1. WNi9In2 in P4/mmm: r2SCAN electrons per atom (filled shells, In 5p) 2.5, band centre from the Fermi level (filled shells, In 5p) -4.13 eV
2. C15H9ClO in P2_1: r²SCAN+rVV10 electron mass (along a) 2.5 m_e, electron mass (along b) 14 m_e